Computed values

tetragonal calcium magnesium nickel oxide (CaMgNi4O8) (space group I-4) | DFT-r2SCAN | hole effective mass (harmonic mean over directions) 1.847 m_0 | maximum site-projected spin moment 0.853 Bohr magnetons | formation energy referenced to the I41/a phases of MgNi2O4 and CaNi2O4 17.12 meV per atom
tetragonal BiOI (space group P4/nmm) | rev-vdW-DF2 (remark: doubtful) | hole effective mass (harmonic mean over directions) 0.626 m_0
triclinic ordered Cd0.6Hg0.2Zn0.2Te (space group P1) | DFT-PBEsol | hole effective mass (harmonic mean over directions) 0.095 m_0 | formation energy referenced to the Cm phases of Cd4ZnTe5 and Hg4ZnTe5 2.040 meV per atom
monoclinic titanium tin oxide (TiSnO4) (space group P2_1/c) | DFT-PBE (remark: doubtful) | hole effective mass (harmonic mean over directions) 0.914 m_0
trigonal scandium aluminum gallium arsenide (ScAl2Ga3As6) (space group P31m) | DFT (LDA) | hole effective mass (harmonic mean over directions) 0.266 m_0 | highest Γ-point phonon frequency of the simulation cell 357.2 cm-1
orthorhombic antimony(III) selenide (space group Pnma), two-dimensional structure, 2 layers | RPBE+D3 | hole effective mass (harmonic mean over directions) 0.671 m_0
tetragonal germanium(IV) sulfide (space group P4_2/nmc), two-dimensional structure, 4 layers | PBE+D3(BJ) (remark: doubtful) | hole effective mass (harmonic mean over directions) 0.696 m_0
hexagonal SrBaH3NO6 (space group P-6) | DFT-PBE (remark: doubtful) | hole effective mass (harmonic mean over directions) 4.180 m_0
orthorhombic ordered W0.5Mo0.5Te2 (space group Pmma) | r2SCAN+rVV10 (remark: doubtful) | hole effective mass (harmonic mean over directions) 0.581 m_0
Mg2SiGeO6 (space group R3) | DFT-PBE (remark: doubtful) | hole effective mass (harmonic mean over directions) 2.603 m_0
monoclinic lithium aluminum gallium sulfide (Li3Al2GaS6) (space group C2) | r2SCAN+D3(BJ)-ATM | hole effective mass (harmonic mean over directions) 0.599 m_0
trigonal Ga6P2NAs3 (space group P31m) | DFT-r2SCAN (remark: doubtful: the gap is so narrow that the bands may be inverted) | hole effective mass (harmonic mean over directions) 0.175 m_0